Calculated properties

PdSnSe [P213] was studied in r2SCAN meta-GGA, where its bulk elastic modulus equals 96 GPa.